{"formula": "interstitial H in amorphous InGaZnO4 of low density (4.75 g/cm³)", "case": "charge -1, with H bonded to In at 1.71 Å, and 2.71 Å from the nearest O", "xc": "r2SCAN", "remark": "a learned potential made the glass; this method's wavenumbers just missed their lab check", "highest hydrogen mode frequency, harmonic [cm-1]": 1832, "q_Bader(H) [e]": -0.31}